DFT results

crystal, space group, system, functional, remark, result, observed
TaV₃Zr₄C₄N₄, "P3m1, no. 156", -, SevenNet-l3i5 (machine-learned potential), -, formation energy -0.64 eV per atom, -
Zn2Al3CrS8, R-3m, -, DFT-PBE, -, density 3.383 g/cm3; average nearest-neighbor distance 2.371 Å; unit-cell parameter a 7.118 Å; unit-cell parameter c 17.46 Å; avg. distance from Cr to its 6 NNs 2.416 Å; avg. distance from Al to its 6 NNs 2.424 Å, -
NbOBrI, "C2, no. 5", -, PBE+D3(BJ), -, average electron effective mass 0.84 m_0, -
Ge, P43212, -, HSE06@PBE, -, calculated smallest direct gap 0.900 eV, -
Ba₂AlAs (010), "Amm2, no. 38", 12.7 Å thick layer, DFT-PBE, -, average nearest-neighbor distance 3.046 Å; extent of the slab's atomic coordinates along the surface normal 10.33 Å; shortest interatomic contact 2.611 Å, -
NiPb₃P₄ (100), "I4̄2m, no. 121", 11.9 Å thick layer, DFT-r2SCAN, -, density of states N(E) averaged over approximately E_F ± 0.2 eV 0.348 states/eV per atom, -
BaFe₂S₄ (100), "I4/m, no. 87", 3.6 Å thick layer, r2SCAN+rVV10, doubtful, density of states N(E) averaged over approximately E_F ± 0.2 eV 1.343 states/eV per atom, -
Al₄PAs₃, "R3m, no. 160", "substitutional Se impurity at the P site, on 1 of 4 sublattice sites", DFT-r2SCAN, doubtful, net magnetic moment of the simulation cell (spin only) 0.333 μ_B; largest local magnetic moment (spin contribution) 0.011 μ_B, -
Cd₂SSe (112̄0), "R3m, no. 160", 6.3 Å thick layer, AM05, -, ionization energy 5.74 eV, -
PdPTe (010), "Cm, no. 8", 9.1 Å thick layer, DFT-PBEsol, -, work function 4.83 eV, -
CuS₂ (001), "Pa3̄, no. 205", 11.5 Å thick layer, r2SCAN+D3(BJ), -, density of states N(E) averaged over approximately E_F ± 0.2 eV 0.427 states/eV per atom, -
In₂SeS, "R3m, no. 160", "ultrathin sheet, 2-layer", PBE+D3(BJ), -, average nearest-neighbor distance 2.598 Å; geometric thickness (center to center of the outermost atoms) 13.48 Å; mean spacing of neighbouring layers 8.206 Å, -
SnGe₃ (112̄0), "R3m, no. 160", "hydrogen-terminated film, 6.4 Å thick", DFT-PBE, -, calculated band gap E_g 0.91 eV, -
auricupride (AuCu₃), -, "(111) facet, 6.6 Å thick layer", PBE+D3(BJ), -, calculated band gap E_g 0.00 eV, "bulk AuCu3 (Pm-3m): band gap = 0 eV (a metal, no gap)"
Fe2Co3ZnO8, Imm2, -, DFT-PBEsol, -, volume 9.3 A^3/atom, -
W₃MoSi₈, "P2/m, no. 10", "neutral missing Si atom (site 1 of 4), 24-atom supercell, referenced to the pure elements", MACE-MPA-0 (machine-learned potential), -, defect formation enthalpy ΔH_f 1.96 eV, -